First-principles data

Crystal & Case & Method & Remark & Zn 2p3/2 core-level shift with respect to the substrate line [eV] & Initial-state component of the Zn 2p3/2 binding energy shift with respect to the substrate line [eV] & Final-state component of the Zn 2p3/2 CLS (referenced to the substrate line) [eV] \\
\hline
fluorinated wurtzite ZnO(10-10), with 11.9 F per nm² & surface Zn atom (bonded to 2 F and O, and to F of the adsorbate; 1.2 Å below the adsorbate-free surface's top heavy atom; one of 2 alike) beside reacted ClF3 (split into ClF2 (on O and Zn) and F (on Zn)), coverage 0.75 per nm² & r2SCAN ΔSCF on r2SCAN+rVV10 geometries & its lab check passed, but had no case like this; the surface is metastable, as it has a lower form; other products may be lower & 0.69 & -0.13 & 0.82 \\